DFT results

ordered In2S1.5Se1.5 (C2), (100) surface, 4.9 Å thick film | TM | theoretical direct gap Eg,dir: 1.082 eV
In2S3 (Fddd), (010) surface, 8.0 Å thick film | HSE06 (remark: doubtful: this method may have relaxed the cell to another structure than the given one) | theoretical direct gap Eg,dir: 2.303 eV [experimental value: bulk In2S3 (β, I41/amd): smallest direct gap 2.03 eV (300 K, optical)]
PtS2 (R-3m) | HSE06+D3 | theoretical direct gap Eg,dir: 1.922 eV | hole effective mass (harmonic mean over directions): 1.297 m_0
AlN2W (P3m1), (11-20) surface, 6.0 Å thick film | r2SCAN | theoretical direct gap Eg,dir: 0.286 eV
La2Se3 (P21/m), (110) surface, 11.3 Å thick film | HISS | theoretical direct gap Eg,dir: 2.341 eV [experimental value: bulk La2Se3 (I-43d): band gap 2.3 eV]
La2OSe2 (Cmc21), (100) surface, 8.3 Å thick film | r2SCAN | theoretical direct gap Eg,dir: 2.327 eV
ordered Hf0.5Zr0.5S1.75Se0.25 (Cm) | HSE06+D3(BJ) | theoretical direct gap Eg,dir: 1.592 eV
Ge3O8Zn2 (C2/m), (100) surface, 9.6 Å thick film | HSE06 | theoretical direct gap Eg,dir: 4.565 eV